Calculated properties

NH<sub>3</sub> adsorbed on the (0001) face of ruthenium with an existing adlayer of 1.3 EtCp/nm², 1.59 nm² cell by optB88-vdW//rev-vdW-DF2 (remark: the same calculation in rev-vdW-DF2 missed its lab check on clean surfaces; the clean surface's cell may differ in width) => change in adsorption energy from the clean surface (positive if weaker) 0.18 eV
MoCp(CO)2(NO) adsorbed on Mo(321) precovered with 1.8 (Cp) per nm², 1.67 nm² cell by r2SCAN+rVV10//rev-vdW-DF2 (remark: the same calculation in rev-vdW-DF2 missed its lab check on clean surfaces; an adsorbed state may be short-lived; it may split as it lands) => change in adsorption energy from the clean surface (positive if weaker) 0.71 eV
Al(CH3)3 adsorbed on Al-terminated θ-CuAl2(001) precovered with 1.6 dmap per nm², 1.83 nm² cell, dmap: 1-dimethylamino-2-propoxide by r2SCAN+rVV10//rev-vdW-DF2 (remark: the same calculation in rev-vdW-DF2 missed its lab check on clean surfaces; the clean surface's cell may differ in width) => change in adsorption energy from the clean surface (positive if weaker) 0.22 eV
Co(iPr-dad)2 adsorbed on Co/Si-terminated CoSi(100) precovered with 20.5 Co per nm², 1.56 nm² cell, iPr-dad: 1,4-diisopropyl-1,4-diazabutadiene by optB88-vdW//rev-vdW-DF2 (remark: the same calculation in rev-vdW-DF2 missed its lab check on clean surfaces; it binds differently on the clean surface) => change in adsorption energy from the clean surface (positive if weaker) -2.21 eV
MoF<sub>6</sub> on Si-terminated tetragonal MoSi<sub>2</sub>(112) in the presence of preadsorbed fluorine (9.7 × 10¹⁴ atoms/cm²), 1.24 nm² cell by RPBE//rev-vdW-DF2 (remark: the same calculation in rev-vdW-DF2 missed its lab check on clean surfaces; the surface itself rearranges; the layer rearranges into a higher form than its reference, and a lower one may exist; an adsorbed state may be short-lived; a ligand has nearly left the adsorbed molecule; may include a further rebuilding of the surface) => change in adsorption energy from the clean surface (positive if weaker) 2.07 eV
TiI4 adsorbed on Si-terminated C54-TiSi2(111) precovered with 10.3 Cl per nm², 1.36 nm² cell by r2SCAN+rVV10//rev-vdW-DF2 (remark: the same calculation in rev-vdW-DF2 missed its lab check on clean surfaces; the surface itself rearranges; the layer rearranges into a lower form than its reference; it may split as it lands; an adsorbed state may be short-lived; the layer has a lower arrangement that the search missed; may include a further rebuilding of the surface; it binds differently on the clean surface) => change in adsorption energy from the clean surface (positive if weaker) 0.83 eV
HCO adsorbed on Rh(111) already carrying 9.9 CO adsorbates per square nanometre, 1.01 nm² cell by RPBE//rev-vdW-DF2 (remark: the same calculation in rev-vdW-DF2 missed its lab check on clean surfaces; an adsorbed state may be short-lived) => change in adsorption energy from the clean surface (positive if weaker) 0.79 eV
hydrogen adatom on the (111) face of iridium with a pre-existing adlayer of 3.1 2,4-pentanedionate ligands per nm², 1.61 nm² cell, acac: acetylacetonate by RPBE//rev-vdW-DF2 (remark: the same calculation in rev-vdW-DF2 missed its lab check on clean surfaces; the layer rearranges into a lower form than its reference; the search may have missed a lower arrangement of the layer; the clean surface's cell may differ in width) => change in adsorption energy from the clean surface (positive if weaker) 0.26 eV
RuF3 adsorbed on Al-terminated RuAl(100) precovered with 11.2 F per nm², 1.07 nm² cell by r2SCAN+rVV10//rev-vdW-DF2 (remark: the same calculation in rev-vdW-DF2 missed its lab check on clean surfaces; the surface itself rearranges; the layer rearranges into a higher form than its reference, and a lower one may exist; an adsorbed state may be short-lived) => change in adsorption energy from the clean surface (positive if weaker) 2.48 eV
SiH<sub>3</sub>SiHSiH<sub>3</sub> coadsorbed with a pre-existing Cp adlayer (1.9 per nm²) on Ni/Si-terminated NiSi(111), 1.54 nm² cell by RPBE//rev-vdW-DF2 (remark: the same calculation in rev-vdW-DF2 missed its lab check on clean surfaces; the clean surface's cell may differ in width) => change in adsorption energy from the clean surface (positive if weaker) 0.08 eV
Co(acac)2 adsorbed on Si-terminated CoSi2(111) precovered with 4.0 Si per nm², 1.49 nm² cell, acac: acetylacetonate by r2SCAN+rVV10//rev-vdW-DF2 (remark: the same calculation in rev-vdW-DF2 missed its lab check on clean surfaces; may be bound too weakly, as this method favours another spin; it binds differently on the clean surface) => change in adsorption energy from the clean surface (positive if weaker) -0.10 eV
atomic Cl adsorbed on Si-terminated MnP-type RhSi(011) (axes b < a < c) precovered with 3.8 (Cp) per nm², 1.58 nm² cell by RPBE//rev-vdW-DF2 (remark: the same calculation in rev-vdW-DF2 missed its lab check on clean surfaces; the layer rearranges into a higher form than its reference, and a lower one may exist; the search may have missed a lower arrangement of the layer; the clean surface's cell may differ in width) => change in adsorption energy from the clean surface (positive if weaker) 1.55 eV